Computed values

PET-MAD (a learned potential) predicts that the Cu Σ13(510) GB + S_i (site 1) has an E_seg per defect of -0.552 eV, a grain boundary energy (GBE) of 0.658 J m-2 and an excess volume ΔV/A of 0.674 Å.
PET-MAD (a learned potential) gives a Σ7(123) grain boundary in Mo, second form, with its roomy atom taken out and S for its tight atom an E_seg per defect of -1.12 eV and an excess volume ΔV/A of 0.794 Å.
r²SCAN (relaxing) gives a (10-13) ruthenium grain boundary doped with C interstitially in void 1 and substitutionally on the loosely packed Ru site an E_seg per defect of -0.247 eV, an excess volume ΔV/A of 0.924 Å and a RA of 0.7148 fΩ m².
PET-OMATPES (a learned potential) gives Co Σ3(111) with N_Co at the tight GB site (4× cell) an E_seg per defect of 1.11 eV, a grain boundary energy (GBE) of 0.961 J m-2 and an excess volume ΔV/A of 0.542 Å.